Computed values

PBEsol predicts that Ni5CoPtFe (P4/mmm, tetragonal) (remark: without LO-TO splitting) has a maximum zone-center phonon frequency (no LO-TO splitting) of 277 1/cm.